Calculated properties

Within r²SCAN, CoCuZnGa (#99) is found to have an average Bader volume of Co of 12.2 Å3, an average Bader volume of Cu of 12.6 Å3, an average Bader volume of Zn of 11.9 Å3 and an average Bader volume of Ga of 12.4 Å3. Within r²SCAN, ScNi2Si3 (#139) is found to have an average Bader volume of Sc of 10.7 Å3, an average Bader volume of Ni of 14.6 Å3 and an average Bader volume of Si of 14.8 Å3. Hf3V3N (#227) was studied in r²SCAN, where its average Bader volume of Hf equals 16.0 Å3, its average Bader volume of V equals 16.5 Å3 and its average Bader volume of N equals 11.8 Å3. Within r²SCAN, MgCuAl (Fmmm) is found to have an average Bader volume of Mg of 6.6 Å3, an average Bader volume of Cu of 23.8 Å3 and an average Bader volume of Al of 16.6 Å3. Within r²SCAN, LaSc2Ag (#99) is found to have an average Bader volume of La of 30.2 Å3, an average Bader volume of Sc of 20.8 Å3 and an average Bader volume of Ag of 29.7 Å3. Within r²SCAN, ScZrCu (#69) is found to have an average Bader volume of Sc of 12.8 Å3, an average Bader volume of Zr of 23.6 Å3 and an average Bader volume of Cu of 21.0 Å3. Ag2GeO4 (#70) was studied in r²SCAN, where its average Bader volume of Ag equals 15.6 Å3, its average Bader volume of Ge equals 8.1 Å3 and its average Bader volume of O equals 12.8 Å3. Within r²SCAN, VCo5Ga4 (#123) is found to have an average Bader volume of V of 9.5 Å3, an average Bader volume of Co of 12.3 Å3 and an average Bader volume of Ga of 11.7 Å3. Ba2Fe2Si2C (C2/m) was studied in r²SCAN, where its average Bader volume of Ba equals 27.2 Å3, its average Bader volume of Fe equals 15.2 Å3, its average Bader volume of Si equals 25.8 Å3 and its average Bader volume of C equals 15.2 Å3. Ti6Nb5Pd (Immm) was studied in r²SCAN, where its average Bader volume of Ti equals 12.0 Å3, its average Bader volume of Nb equals 21.7 Å3 and its average Bader volume of Pd equals 23.5 Å3. Within r2SCAN+U, Ca4FeO5 (#12) is found to have an average Bader volume of Ca of 11.3 Å3, an average Bader volume of Fe of 11.0 Å3 and an average Bader volume of O of 14.8 Å3. KPuVBr6 (P-31c) was studied in r2SCAN+U, where its average Bader volume of K equals 23.0 Å3, its average Bader volume of Pu equals 21.7 Å3, its average Bader volume of V equals 12.5 Å3 and its average Bader volume of Br equals 41.5 Å3. Within r2SCAN+U, WP2O7 (#205) is found to have an average Bader volume of W of 11.2 Å3, an average Bader volume of P of 2.7 Å3 and an average Bader volume of O of 17.0 Å3. Within r²SCAN, Y2MgAl2 (#127) is found to have an average Bader volume of Y of 18.9 Å3, an average Bader volume of Mg of 12.4 Å3 and an average Bader volume of Al of 36.2 Å3. Within r²SCAN, YPdF7 (P21/c) is found to have an average Bader volume of Y of 11.8 Å3, an average Bader volume of Pd of 10.3 Å3 and an average Bader volume of F of 14.0 Å3. Sr2RhPdBi4 (#38) was studied in r2SCAN+rVV10, where its average Bader volume of Sr equals 21.7 Å3, its average Bader volume of Rh equals 23.8 Å3, its average Bader volume of Pd equals 24.2 Å3 and its average Bader volume of Bi equals 34.8 Å3. Within r2SCAN+rVV10, Na2MoO2F4·H2O (#19) is found to have an average Bader volume of Na of 7.9 Å3, an average Bader volume of Mo of 8.8 Å3, an average Bader volume of O of 18.0 Å3, an average Bader volume of H of 2.1 Å3 and an average Bader volume of F of 14.5 Å3. Sr2RhPdBi2 (Ibam) was studied in r2SCAN+rVV10, where its average Bader volume of Sr equals 21.1 Å3, its average Bader volume of Rh equals 22.0 Å3, its average Bader volume of Pd equals 21.9 Å3 and its average Bader volume of Bi equals 38.7 Å3. Ra2ScUO6 (#225) was studied in r2SCAN+U, where its average Bader volume of Ra equals 25.6 Å3, its average Bader volume of Sc equals 8.5 Å3, its average Bader volume of U equals 14.7 Å3 and its average Bader volume of O equals 14.1 Å3. Within r²SCAN, GeRuSe (Pmn21) is found to have an average Bader volume of Ge of 16.4 Å3, an average Bader volume of Ru of 16.2 Å3 and an average Bader volume of Se of 19.4 Å3. Within r2SCAN+U, Ba4YMo3O12 (Immm) is found to have an average Bader volume of Ba of 22.0 Å3, an average Bader volume of Y of 11.3 Å3, an average Bader volume of Mo of 10.1 Å3 and an average Bader volume of O of 13.0 Å3. HfAs2 (Pnma) was studied in r²SCAN, where its average Bader volume of Hf equals 13.5 Å3 and its average Bader volume of As equals 21.5 Å3. BaPt3GeSb (Cmcm) was studied in r²SCAN, where its average Bader volume of Ba equals 28.5 Å3, its average Bader volume of Pt equals 28.1 Å3, its average Bader volume of Ge equals 15.1 Å3 and its average Bader volume of Sb equals 22.5 Å3. Within r²SCAN, CaMgAgAu (#216) is found to have an average Bader volume of Ca of 12.9 Å3, an average Bader volume of Mg of 7.6 Å3, an average Bader volume of Ag of 29.0 Å3 and an average Bader volume of Au of 34.7 Å3.